First-principles data

Compound, Symmetry, Method, Computed band gap with spin-orbit coupling [eV]
Ga7Hg4InO16, Pmc21, HSE, 2.84